First-principles data

Calculations on TiCl4 adsorbed on a full inhibitor layer of acetic acid (bound by AcOH + OH* → C2H3O2* + H2O; 3.4 per nm²) on amorphous SiO2 with 4.1 OH per nm² (1.45 nm² cell) with transition-state theory on ωB97M-V//r²SCAN+rVV10 (remark: not checked against measurements; one patch of a glass that a learned potential made; the slab has a lower form; with estimated vibrations) yield a Arrhenius activation energy of molecular desorption (250 °C) of 0.86 eV, a log10 of the rate constant of molecular desorption in s⁻¹ (150 °C) of 7.4, a log10 of the rate constant of molecular desorption in s⁻¹ (250 °C) of 9.4 and a log10 of the rate constant of molecular desorption in s⁻¹ (350 °C) of 10.7.